First-principles data

| formula | case | theory | remark | result |
|---|---|---|---|---|
| He–Lu pair (neutral atoms, isolated) | lowest state found, head-on (180° c.m. scattering), c.m. energies | scalar-relativistic MP2 | not checked against measurements; less sure, as one determinant describes the pair poorly | closest-approach distance at 1 eV 1.990 Å |
| F–Co pair (neutral atoms, isolated) | lowest state found, head-on (180° c.m. scattering), c.m. energies | scalar-relativistic Hartree-Fock | not checked against measurements | closest-approach distance at 1 eV 1.407 Å; closest-approach distance at 3 eV 1.346 Å; closest-approach distance at 10 eV 1.210 Å; closest-approach distance at 30 eV 1.019 Å; closest-approach distance at 100 eV 0.773 Å; closest-approach distance at 300 eV 0.568 Å |